Calculated properties

Calculations on Zr3SnC2 (space group P63/mmc) with r2SCAN yield a calculated band gap Eg of 0.0 eV.

Calculations on AlZn2AgSe4 (space group No. 121) with HSE06 yield a calculated band gap Eg of 2.2 eV.

With r2SCAN, we obtain for BeZnGe2As4 (space group Pc) a calculated band gap Eg of 0.7 eV.

With r²SCAN+rVV10, we obtain for Na2SeO4 (space group No. 70) a calculated band gap Eg of 4.3 eV.